Crystal; Symmetry; Case; Functional; Remark; Result
SiMe3(NHSiMe3) adsorbed on TiN(111), with a full layer of O in the places of the next N; -; coverage 0.68 per nm², intact; r2SCAN+rVV10; "an idealized termination; a bond of the surface opens"; "closest bonding distance of adsorbate N to surface Ti 2.14 Å; largest Δd(Si-N) on adsorption 0.117 Å; largest Δd(Si-C) on adsorption -0.018 Å; largest Δd(N-H) on adsorption 0.016 Å"
amorphous MoO₃ slab with a surface OH density of 4.1 per nm², modeling the native oxide on molybdenum; -; (cyclopentadienyl)trimethoxohafnium adsorbed, cell footprint 1.46 nm²; r2SCAN+rVV10; "not checked against measurements; includes a rearrangement of the surface; one patch of a glass that a learned potential made"; molecular adsorption energy, E(surface + molecule) − E(surface) − E(molecule) -2.07 eV
CH₃ adsorbed on O-precovered (16.7 nm⁻²) Al-terminated RuAl(100); -; 1.07 nm² of surface per periodic cell; RPBE//rev-vdW-DF2; "the same calculation in rev-vdW-DF2 missed its lab check on clean surfaces; the surface itself rearranges; the layer rearranges into a lower form than its reference; an adsorbed state may be short-lived; the layer has a lower arrangement that the search missed"; "chemisorption or physisorption energy (negative if bound) 0.15 eV; ΔE_ads relative to the clean surface (positive = weaker adsorption) 2.19 eV"
Nb₃AsTe₃; P6₃/m, no. 176; r2SCAN-relaxed structure; r2SCAN with spin–orbit coupling + Boltzmann transport with a constant relaxation time; "the same calculation in r2SCAN missed its lab check on Hall coefficients for a constant mean free path; so anisotropic that a polycrystal's value can lie far from the mean"; "normal Hall coefficient at 295 K (low field along a, negative for n-type conduction) -29.7 ×10⁻¹⁰ m³/C; low-field ordinary Hall coeff. (295 K, B ∥ c, n-type negative) -19.4 ×10⁻¹⁰ m³/C; directional mean of the ordinary Hall coefficient for ωcτ ≪ 1 at 295 K (RH < 0 for electrons) -26.3 ×10⁻¹⁰ m³/C"
interstitial H in amorphous In-Ga-O with an In/Ga atomic ratio of 1/2; -; 180-atom model no. 8; HISS; "a learned potential made the glass; not checked against measurements"; "E_CBM − ε(+1/-1) for the lowest-energy site at each q (hydride only at q = -1) -0.55 eV; E_CBM − ε(+1/-1), each charge state in its own ground-state site -0.30 eV"
the reaction Cu(cod)* → Cu* + cod* on Al-terminated θ-CuAl2(001); -; cod: 1,5-cyclooctadiene; harmonic transition-state theory on rev-vdW-DF2; "this method missed its lab check on barriers; the saddle has no imaginary mode on a rigid slab; the surface itself rearranges"; "log10(k1/s⁻¹), forward step, T = 200 °C 6.0; log10(k1/s⁻¹), forward step, T = 300 °C 7.2; log10(k1/s⁻¹), forward step, T = 400 °C 8.1"
an O vacancy near the interface of orthorhombic Hf0.5Zr0.5O2(100) on amorphous SiO2; -; 5.7 Å into the amorphous SiO2 from interface 1, at a site bonded to 2 Si; TASK; "one site in one model; includes a wider rearrangement of the stack; not converged with the cell's size; the same calculation in HSE06 missed its lab check"; thermodynamic transition level (+2/0) with respect to the valence band maximum of orthorhombic Hf₀.₅Zr₀.₅O₂ 3.11 eV
MoO₂F₂* + B* → MoO₂F* + BF* on Mo(110); -; -; harmonic transition-state theory on RPBE//rev-vdW-DF2; the barrier may be too low, as DFT didn't follow the whole path; log10 of the site-normalized backward rate constant in s⁻¹ at unit coverages, 300 °C 1.4
decomposition of surface-bound CH₂NC(CH₃)NC to surface-bound CHNC(CH₃)NC and hydrogen adatom on Rh(111); -; -; harmonic transition-state theory on RPBE//rev-vdW-DF2; -; "log10(k1/s⁻¹), forward step, T = 200 °C 9.3; log10(k1/s⁻¹), forward step, T = 300 °C 10.0; log10(k1/s⁻¹), forward step, T = 400 °C 10.4; log10 of the site-normalized backward rate constant in s⁻¹ at unit coverages, 300 °C 7.1"
α-aluminum oxide; R3̄c, no. 167; Coᵢ center, ground-state configuration in each charge state; HSE06 hybrid DFT; "the supercell may bias an open shell's anisotropy; not checked against measurements"; "slope of defect formation energy vs. (001) biaxial tensile strain, charge state +2, Fermi level at VBM 2 meV/%; formation energy change per unit tensile strain under [100] uniaxial stress, q = +2, EF at the valence band maximum 1 meV/%"
cubic dysprosia; -; Naᵢ center; r2SCAN meta-GGA; this charge state isn't settled; "sodium Bader net charge at a total defect charge of +1 0.82 e; sodium Bader net charge at a total defect charge of -1 0.83 e"
low-density amorphous InGaZnO₄ (5.53 g/cm³); -; "O atom (bonded to 4 In; 3.57 Å from the defect) at interstitial H (charge -1; as a hydroxyl; nearest metals In at 2.6 Å, In at 2.7 Å, In at 2.9 Å, Ga at 3.1 Å and In at 3.3 Å)"; LAK on r2SCAN geometries; "such values missed their lab check; a learned potential made the glass; metals trap two of the electrons, and in HSE06 such forms are almost never as stable as charge +1"; C_Q(¹⁷O) 3.44 MHz
gaseous InMe(O2CH); -; name: (formato)(methyl)indium; binary-encounter-Bethe (BEB) theory on Hartree-Fock orbitals with an ωB97M-V threshold; not checked against measurements; "total electron impact ionisation cross-section at 50 eV 10.1 Å²; total electron impact ionisation cross-section at 70 eV 11.0 Å²; total electron impact ionisation cross-section at 100 eV 11.1 Å²; total electron impact ionisation cross-section at 200 eV 9.36 Å²; total electron impact ionisation cross-section at 500 eV 5.84 Å²; total electron impact ionisation cross-section at 1000 eV 3.64 Å²"
the gas-phase dissociative ionization e⁻ + TaFCl2 → TaCl2⁺ + F + 2 e⁻; -; -; CCSD(T)//ωB97X-D3(BJ); "not checked against measurements; a ground state's spin is unsure"; thermodynamic energy threshold E_thr at 0 K 14.24 eV
the reaction CH3CHCH2* → CH3CCH2* + H* on Al/Rh-terminated RhAl(110); -; -; harmonic transition-state theory on optB88-vdW//rev-vdW-DF2; the same calculation in rev-vdW-DF2 missed its lab check on barriers; "log10(k1/s⁻¹), forward step, T = 200 °C 3.9; log10(k1/s⁻¹), forward step, T = 300 °C 5.4; log10(k1/s⁻¹), forward step, T = 400 °C 6.5; log10 of the site-normalized backward rate constant in s⁻¹ at unit coverages, 300 °C 8.8; log10 of the reaction probability per gas-surface collision at 300 °C -3.6"
monoclinic hafnia; -; Cuᵢ center, charge +2, spin 1/2, about Ci symmetry, nucleus: Cu with 4 O at 1.90 to 1.91 Å and 2 Hf at 2.55 Å, part of the defect and with the most spin; PBEsol on HSE06 geometries; not checked against measurements; e²Qq/h for ⁶³Cu 9.37 MHz
w-ZnO:Sr with Sr at 16.7% of cation sites; -; fully relaxed, single Zn₄₀Sr₈O₄₈ SQS, single domain; DFT-LDA; the same calculation in r2SCAN+rVV10 missed its lab check; "piezoelectric strain constant d33 18.8 pm/V; piezoelectric strain constant d31 -9.0 pm/V; piezoelectric strain constant d15 -16.0 pm/V; d33,f of a substrate-clamped film along the c axis 7.84 pm/V"
ferroelectric LiNbO3; R3c; In on Li's site; r2SCAN meta-GGA; this charge state isn't settled; "shortest In–O separation, defect charge +1 2.07 Å; Δr(In) from the lattice site, q = +1 0.08 Å"
gaseous BCl3(C2H4); -; -; PBE0-D3(BJ); -; "coordination bond length B-Cl, central atom to ligand 1.738 Å; coordination bond length B-C, central atom to ligand 3.428 Å; IAO net atomic charge on the central boron atom 0.15 e; Bader charge of the central B atom 2.08 e"
gas-phase reaction Zn(iBu)Cl → ZnCl + iBu; -; -; ωB97M(2)//PBE0-D3(BJ); the same calculation in ωB97M-V missed its lab check; BDE at 298 K 307.3 kJ mol⁻¹
WSi2; I4/mmm; C11b structure, under a constant hydrostatic pressure of 8 GPa, in shear on (110) along [1-11], other stresses relaxed, stress and strain counted from the hydrostatic state; r2SCAN meta-GGA; -; "relative volume change at 1.4% shear strain 0.0 %; relative volume change at 3.5% shear strain 0.1 %; relative volume change at 7% shear strain 0.3 %; relative volume change at 10.5% shear strain 0.6 %; relative volume change at 14% shear strain 1.1 %; relative volume change at 17.5% shear strain 1.7 %"
amorphous SiOCN with 11% H (modelled as Si40O40N18C10H14); -; one NH3 molecule, at one cell's bottleneck, in a ring of 7 Si, 2 N and 5 O atoms, centred 1.31 Å from the nearest atom of the undisturbed glass, closest contact H to O 1.53 Å, at the transition state; r2SCAN+rVV10; the glass is a bond-switching model; "highest harmonic frequency of the guest (host atoms fixed) 3510 cm⁻¹; 2nd highest harmonic vibrational wavenumber of the guest in the rigid glass 3460 cm⁻¹; rigid-host harmonic frequency ω of guest mode 3 (in descending order of frequency) 3240 cm⁻¹; 4th highest harmonic frequency of the guest (host atoms fixed) 1650 cm⁻¹; 5th highest harmonic frequency of the guest (host atoms fixed) 1600 cm⁻¹; 6th highest harmonic frequency of the guest (host atoms fixed) 1410 cm⁻¹"
the gas-phase dissociative ionization e⁻ + SnMeCl2 → SnCl2⁺ + CH3 + 2 e⁻; -; -; r2SCAN-D4//ωB97X-D3(BJ); not checked against measurements; thermodynamic energy threshold E_thr at 0 K 10.73 eV
clean Si(100)-p(2×2) with buckled dimers; -; "band of the Si-O stretch of O bonded to Mo and Si (mixed with the Mo-O stretch of O bonded to Mo and Si; one mode per cell) at the reacting site after the step MoO2Cl2 → MoO2Cl* + Cl*, cell covering 1.2 square nanometres"; r2SCAN+rVV10; "not checked against measurements; this method's intensities are noisy on Si and Ge, and weak ones by twofold or more; the product may have lower forms"; out-of-plane IR intensity per cell 24 km/mol